DFT results

| Compound | System | Theory | Remark | Infrared band strength per cell for out-of-plane polarisation [km/mol] |
|---|---|---|---|---|
| amorphous SiO2 with 4.1 OH per nm² | band of the O-H stretch of OH bonded to Si (one mode per cell) at the reacting site after the step O-H* + O-Ru(EtCp)* → (O)2Ru* + EtCpH (earlier: Ru(EtCp)(dmpd) binds at O-H and loses dmpd as Hdmpd; dmpd = 2,4-dimethylpentadienyl), 1.5 nm² cell | r2SCAN+rVV10 | not checked against measurements; one small patch, and a learned potential made the glass; the product may have lower forms | 2.8 |